First-principles data

| Formula | Space group | Case | Functional | Result |
|---|---|---|---|---|
| TiSn₂TaSe₈ | No. 12 | - | rVV10 | electronic density of states near the Fermi level (within about 0.4 eV) 0.391 states/eV per atom |
| Zr6NbRh5 | C2/m | Mn substituting for Zr (next to 2 Nb and 6 Rh), 1 in 12 | DFT (r2SCAN) | a-axis length 8.119 angstrom; unit-cell edge length b 13.78 angstrom; c 4.593 angstrom; average distance from the dopant site to its 8 nearest neighbors 2.867 angstrom; relative variation of the volume per atom -1.380 % |